First-principles data

r2SCAN run on Y2Rh4IrB4 (space group Fmmm) finished: Vzz(Y) = 7.20 ×10²¹ V/m², EFG asymmetry parameter η at the Y site = 0.73, Vzz(B) = 0.88 ×10²¹ V/m², EFG asymmetry parameter η at the B site = 1, magnitude of the B quadrupole coupling constant = 0.861 MHz, maximum boron nuclear quadrupole resonance (NQR) frequency = 0.496 MHz